DFT results

Si(100)-(2×1), with one Cl on each dimer atom, surface Cl atom (bonded to Ti of the adsorbate; 0.8 Å below the adsorbate-free surface's top heavy atom) beside reacted Ti(OMe)4 (turned into C4H12ClO4Ti (with Cl from the slab, on Si)), coverage 0.85 per nm² by r2SCAN+rVV10 (remark: other products may be lower) -> bond length Cl-Ti (to the adsorbate) 2.37 Å